Simulation summary

## BaMg2AgZn in #107, (100) facet, 9.1 Å film
r²SCAN+SOC results
γ_surf: 0.68 J m⁻²

## RbBeCl3 in #36, (010) facet, 13.7 Å film
r2SCAN results
γ_surf: 0.11 J m⁻²

## W5Ag in #65, (010) facet, 13.9 Å film
HISS results
remark: doubtful: it includes the strain energy of another functional's geometry
γ_surf: 5.04 J m⁻²

## Y5Bi4S in #87, (001) facet, 6.1 Å film
HSE03 results
remark: doubtful: it includes the strain energy of another functional's geometry
γ_surf: 0.45 J m⁻²

## La2AlSi in P21/m, (100) surface, 5.8 Å film
r2SCAN results
γ_surf: 1.08 J m⁻²

## CsKO in #12, (001) facet, 20.3 Å film
r2SCAN results
γ_surf: 0.19 J m⁻²

## InPO4 in #82, (100) facet, 5.2 Å film
r2SCAN results
remark: doubtful: it includes the strain energy of another functional's geometry
γ_surf: 0.34 J m⁻²

## Ti2Pt2Pd in #127, (100) facet, 7.3 Å film
r2SCAN results
γ_surf: 2.28 J m⁻²

## ScAuSi in #187, (11-20) facet, 4.2 Å film
LDA results
remark: doubtful: it includes the strain energy of another functional's geometry
γ_surf: 1.80 J m⁻²

## MoRuGe in #187, (11-20) facet, 8.4 Å film
HSE06 results
remark: doubtful: it includes the strain energy of another functional's geometry
γ_surf: 2.47 J m⁻²

## Sn2Ge3SeTe4 in #160, (11-20) facet, 6.5 Å film
HSE06 results
remark: doubtful: the cell's symmetry or starting geometry may have kept it from a lower structure
γ_surf: 0.33 J m⁻²

## Zn3Se2Te in #9, (010) facet, 12.3 Å film
r²SCAN+D4 results
γ_surf: 0.45 J m⁻²

## LiLuSTe in #156, (11-20) facet, 12.2 Å film
r2SCAN results
γ_surf: 0.60 J m⁻²

## SrMg2Zn2In2 in #166, (11-20) facet, 4.6 Å film
PET-MAD-S 1.6 (machine-learned potential) results
γ_surf: 0.68 J m⁻²

## Nb5Mn4Ru in P4/mmm, (110) surface, 4.3 Å film
HSE06 results
remark: doubtful: it includes the strain energy of another functional's geometry
γ_surf: 1.89 J m⁻²

## MgRuRhSi in #216, (110) facet, 12.6 Å film
LDA results
remark: doubtful: it includes the strain energy of another functional's geometry
γ_surf: 2.14 J m⁻²

## NbMo6 in R-3m, (0001) surface, 12.7 Å film
PET-MAD-S 1.6 (machine-learned potential) results
γ_surf: 3.33 J m⁻²

## TaCo4Al5 in #123, (110) facet, 8.0 Å film
PBEsol results
γ_surf: 2.39 J m⁻²

## ScNiSn in #216, (110) facet, 8.6 Å film
PET-OMat-S (machine-learned potential) results
γ_surf: 1.16 J m⁻²

## YAgSe2 in #19, (001) facet, 13.6 Å film
optB88-vdW results
remark: doubtful: it includes the strain energy of another functional's geometry
γ_surf: 0.64 J m⁻²

## In2AlF6 in C2/m, (010) surface, 10.8 Å film
SevenNet-l3i5 (machine-learned potential) results
γ_surf: 0.12 J m⁻²

## GeO2 in #12, (001) facet, 15.1 Å film
HISS results
remark: doubtful: it includes the strain energy of another functional's geometry
γ_surf: 0.68 J m⁻²

## Ru5Ni2 in R-3m, (11-20) surface, 5.3 Å film
PET-OMat-S (machine-learned potential) results
γ_surf: 2.52 J m⁻²

## CsCuS in #63, (100) facet, 10.5 Å film
WC results
remark: doubtful: it includes the strain energy of another functional's geometry
γ_surf: 0.23 J m⁻²